Compound & Symmetry & System & Functional & Remark & Result \\
\hline
InGaZnO$_4$ (space group R3m) with 4% Ti substitution on the Zn sublattice (4.9×10²⁰ cm⁻³) & - & Ga/Zn layer-ordered crystal, periodic neutral dopants, pristine r2SCAN cell, no SOC & LAK on r²SCAN geometries & not checked against measurements & mean energy of the lowest Ti d level in the conduction band (above the valence band edge) 3.51 eV; bottom of the lowest Ti d level in the conduction band (above the valence band edge) 3.49 eV; top of the lowest Ti d level in the conduction band (above the valence band edge) 3.54 eV; filling of the lowest Ti d level in the conduction band 0.0 %; share on Ti of the lowest Ti d level in the conduction band 79 % \\
gallium nitride & - & Be atom occupying a Ga lattice site paired with a Mn atom occupying a Ga lattice site, charge -1, spin 2, about Cs symmetry, nucleus: N with 1 Be at 1.83 Å, 1 Mn at 1.92 Å and 2 Ga at 1.97 Å, 1.92 Å from the atom with the most spin & HSE06 & - & isotropic ¹⁴N hyperfine coupling a -3.31 MHz; axial ¹⁴N hyperfine coupling b (A∥ = a + 2b) -2.20 MHz; net spin on the atom (in its Voronoi cell) -0.102 electrons; net s spin on the atom (in its PAW sphere) -0.007 electrons; net p spin on the atom (in its PAW sphere) -0.090 electrons \\
magnesium oxide & - & Tc atom occupying a Mg lattice site, charge +3, spin 1, about D4h symmetry, nucleus: O with 6 Mg at 2.04 to 2.14 Å, 4.67 Å from the atom with the most spin, mean of 8 alike & HSE06 & - & isotropic ¹⁷O hyperfine coupling a -0.18 MHz; axial ¹⁷O hyperfine coupling b (A∥ = a + 2b) -0.19 MHz; quadrupole coupling eQVzz/h of ¹⁷O -0.29 MHz; field-gradient asymmetry η 0.66; net spin on the atom (in its Voronoi cell) 0.001 electrons; net p spin on the atom (in its PAW sphere) 0.001 electrons \\
A-lanthanum oxide & - & Si atom occupying a La lattice site paired with a missing O atom, charge +1, at a 4-fold site of O, C1 but nearly Cs symmetry, local vibrational mode: the 2nd highest of 3 & HSE06 at r²SCAN's lattice & its lab check passed, but had no case like this & harmonic wavenumber 704 cm-1 \\
NaCl-type AlN with 4.17% Li and 8.33% Si substitution on the cation sublattice & - & zero external stress, random alloy modelled by one Al$_{42}$Si$_4$Li$_2$N$_{48}$ SQS & LDA & the same calculation in r2SCAN+rVV10 missed its lab check & energy relative to the wurtzite phase 217.8 meV per formula unit \\
initially bare amorphous HfO$_2$, with O replaced by 2 Br at 0.8 per nm² & - & recoil ejection of Br from the surface, bromine at a depth of 0.40 Å from the slab's highest atom, attached through 2 Br–Hf bonds, recoiling perpendicularly outward, 0 K, 1.19 nm² cell & r²SCAN molecular dynamics & not checked against measurements; the fragment may still share charge with the slab where its flight was stopped; a learned potential made the glass & outward kinetic energy left to the Br once it has escaped (estimated after a recoil of 6.696 eV) 0.35 eV \\
reaction AlH3(N(CH3)3)* → AlH3* + N(CH3)3* on Al-terminated θ-CuAl2(001) precovered with 0.5 iPr-amd per nm² & - & 1.83 nm² cell, iPr-amd: N,N'-diisopropylacetamidinate & harmonic transition-state theory on rev-vdW-DF2 & this method missed its lab check on clean surfaces' barriers; only an estimate, as no saddle converged; may be too fast, as any rise to the separated fragments isn't counted & log10 of the forward rate constant in s⁻¹ (200 °C) 6.5; log10 of the forward rate constant in s⁻¹ (300 °C) 7.7; log10 of the forward rate constant in s⁻¹ (400 °C) 8.5; log10 of the reaction probability per collision from the gas (300 °C, if the layer doesn't block it) 0.0 \\
cubic InAl$_3$P$_4$ & P$\bar{4}$3m, #215 & Ba atom occupying an In lattice site, alloy with ordered site occupancies & HSE06 & a charge may not be stable; not checked against measurements & zero phonon line (electron capture at charge 0) 1.42 eV; relaxation energy (electron capture at charge 0) 0.22 eV; mean phonon energy (electron capture at charge 0) 34 meV; classical barrier to nonradiative capture (electron capture at charge 0) 1.64 eV; emission peak if radiative (electron capture at charge 0) 1.20 eV; emission width at 300 K (electron capture at charge 0) 0.27 eV \\
AlGaS$_2$Se in a single α-In$_2$Se$_3$-type layer with bottom-up stacking S, Al, Se, Ga, S & - & uniform switching at fixed lattice from fourfold-below, sixfold-above, s = path length summed over all atoms, polar form having its fourfold metal below & r²SCAN+rVV10 & not checked against measurements & electrostatic potential step at s = 2.49 Å (vacuum above minus below) 0.41 V; electrostatic potential step at s = 2.82 Å (vacuum above minus below) 0.89 V; electrostatic potential step at s = 3.16 Å (vacuum above minus below) 1.23 V; electrostatic potential step at s = 3.57 Å (vacuum above minus below) 1.53 V; electrostatic potential step at s = 3.92 Å (vacuum above minus below) 1.70 V; electrostatic potential step at s = 4.25 Å (vacuum above minus below) 1.79 V \\
beta-Ga2O3 & C2/m & Hf on Ga's site next to Mg on Ga's site, in its lowest form at each charge & DD-r²SCAN & not checked against measurements & transition level above valence band (+1/0) 1.25 eV; pressure coefficient of the transition level's height above the valence band (+1/0) -8 meV/GPa; pressure coefficient of the transition level's depth below the conduction band (+1/0) 53 meV/GPa \\
gallium dangling bond back-bonded to three arsenic atoms near the interface of Al$_2$O$_3$ with the (110) surface of In$_{0.5}$Ga$_{0.5}$As & - & 1.2 Å into the In0.5Ga0.5As from interface 1, the upper (110) face of In0.5Ga0.5As against Al2O3, total charge 0, reaction: Ga• + H2 → Ga-H + H & r²SCAN+rVV10 & one path at one site in one model; the released atom ends up bonded, not free; not checked against measurements & forward barrier 0.58 eV \\
attack of H$_3$PO$_4$(aq) that breaks the Si–N bond of Si(OH)$_3$-NHSi(NH$_2$)$_3$ (a cluster representing silicon nitride) & - & microsolvated by 3 extra waters, 1 mol/L etchant, associative route, not the most favorable path found & r²SCAN-D4/SMD//B3LYP-D4 & this method missed its lab check; ωB97M-V's Si-N barriers are far below those from measured etch rates & Gibbs energy barrier at 25 °C (largest rise from the reactants or any minimum reached first) 51.7 kJ/mol \\
monoclinic zirconia & - & N atom occupying an O lattice site paired with an Y atom occupying a Zr lattice site, charge +1, spin 1/2, on the O site with 3 Zr at a mean 2.09 Å, about C1 symmetry, nucleus: O with 3 Zr at 2.08 to 2.17 Å, 2.63 Å from the atom with the most spin & DD-PBE0 on HSE06 geometries & - & isotropic ¹⁷O hyperfine coupling a -4.73 MHz; axial ¹⁷O hyperfine coupling b (A∥ = a + 2b) -4.91 MHz; quadrupole coupling eQVzz/h of ¹⁷O 0.61 MHz; net spin on the atom (in its Voronoi cell) 0.030 electrons \\
lone Zn ad-atom directly on InP(110), with no layer in between & - & unreacted with the surface & HSE06+D3(BJ)//r²SCAN+rVV10 & the same calculation in r2SCAN+rVV10 missed its lab check; the intact adatom is only metastable & binding energy against the free atom (positive if bound) 1.04 eV \\
cristobalite-like germanium diselenide & I$\bar{4}$2d, #122 & Nb atom occupying a Ge lattice site & r²SCAN+rVV10 with HSE06 band edges & less sure for a partly filled d or f shell; this method missed its lab check & transition level above valence band (+1/0) 0.88 eV; transition level below conduction band (+1/0) 1.50 eV; transition level above valence band (0/-2) 1.72 eV; transition level below conduction band (0/-2) 0.65 eV \\
the first intermediate in the aqueous cleavage of the Si-N bond of SiF3-NHSiH3 (a cluster model of silicon nitride) by HF & - & 6 further explicit waters, etchant at 1 mol/L, associative path; at this point: adduct & ωB97M-V/SMD//B3LYP-D4 & - & Si-N Wiberg bond order (bond to the leaving group) 0.80; intrinsic atomic orbital charge on the central Si 1.99 e; intrinsic atomic orbital charge on the leaving N -1.20 e \\
tetragonal zirconium silicate & I4$_1$/amd, #141 & N atom occupying an O lattice site paired with an Y atom occupying a Zr lattice site, charge 0, spin 1, about Cs symmetry, nucleus: N with 1 Si at 1.78 Å, 1 Zr at 2.26 Å and 1 Y at 2.69 Å, part of the defect and with the most spin & HSE06 & - & net p spin on the atom (in its PAW sphere) 1.109 electrons \\
gaseous NHSiMe3 & - & name: trimethylsilylaminyl radical & binary-encounter-Bethe (BEB) theory on G0W0 levels//ωB97X-D3(BJ) & not checked against measurements & electron-impact ionization rate coefficient (Maxwellian electrons, kT = 2 eV) 2.7e-16 m³/s; electron-impact ionization rate coefficient (Maxwellian electrons, kT = 3 eV) 2.6e-15 m³/s; electron-impact ionization rate coefficient (Maxwellian electrons, kT = 5 eV) 1.9e-14 m³/s; electron-impact ionization rate coefficient (Maxwellian electrons, kT = 10 eV) 1e-13 m³/s \\
bare a-Al$_2$O$_3$ & - & etch step *AlCl + HCl(g) → *AlCl-Cl + H (on 1 Cl) (HCl splitting its H-Cl bond; once the site has reacted with 1 HCl), site Al initially bonded to O (1.71 Å), O (1.79 Å), O (1.82 Å) and Cl (2.11 Å), 1.11 nm² cell & r²SCAN+rVV10 & not checked against measurements; a lower path may exist; one patch of a glass that a learned potential made & activation barrier (from the adsorbed state) 0.87 eV; transition-state energy (relative to the separated reactants) 0.30 eV \\
bare CoSi2(111), ending in a Si-Co-Si trilayer & - & ordered monolayer of the amine C8H19N (R-NH2 → RNH2*, R = octyl) & r²SCAN+rVV10 on rev-vdW-DF2 geometries & this kind of calculation missed its lab check; at one density or more, not every molecule is bonded to the surface & packing density with the lowest energy per molecule (out of 3.28, 4.1 and 5.47) 3.28 molecules/nm² \\
amorphous indium gallium zinc oxide with an atomic ratio of In:Ga:Zn = 10:1:1 & - & O atom (bonded to 3 In; 3.70 Å from the defect) at interstitial H (charge -1; as H on metal; nearest metals In at 1.9 Å, In at 2.1 Å, Ga at 2.3 Å, Ga at 2.6 Å and In at 2.8 Å) & LAK on r²SCAN geometries & such values missed their lab check; a learned potential made the glass; usually not the lowest form at this charge & quadrupole coupling C_Q of ¹⁷O -3.16 MHz \\
association complex formed by TiH$_3$Cl and AlH$_3$ in the gas phase before they exchange ligands to yield TiH$_4$ and AlH$_2$Cl & - & calculated as a singlet & ωB97X-D3(BJ) & - & Ti-Cl distance (bond that the reaction breaks) 2.19 Å; Ti-Cl Mayer bond order (bond that the reaction breaks) 1.10; Al-H distance (bond that the reaction breaks) 1.69 Å; Al-H Mayer bond order (bond that the reaction breaks) 0.59; Ti-H distance (bond that the reaction forms) 1.90 Å; Ti-H Mayer bond order (bond that the reaction forms) 0.38 \\
hydroxylated (0001) surface of wurtzite ZnO with 5.6 bridging OH groups per nm² & - & C atom (bonded to H, N and C; one of 2 alike) of intact adsorbed pyridine, adsorbate coverage of 0.92 per nm² & r²SCAN ΔSCF on r²SCAN+rVV10 geometries & not checked against measurements; the slab has an unscreened polarization field; a bond of the surface opens & initial-state part of the C 1s shift (relative to C bonded to H, N and C in gaseous pyridine) 0.20 eV \\
amorphous indium gallium zinc oxide with an atomic ratio of In:Ga:Zn = 1:4:1 & - & Ga atom (bonded to 6 O; 2.81 Å from the defect) at interstitial H (charge -1; as a hydroxyl; nearest metals Ga at 2.3 Å, Ga at 2.4 Å, Ga at 2.6 Å, Ga at 2.7 Å and Ga at 2.8 Å) & r2SCAN & such values missed their lab check; a learned potential made the glass; metals trap two of the electrons, and in HSE06 such forms are almost never as stable as charge +1; includes a lasting rearrangement of the glass & quadrupole coupling C_Q of ⁷¹Ga 4.6 MHz; field-gradient asymmetry η 0.74 \\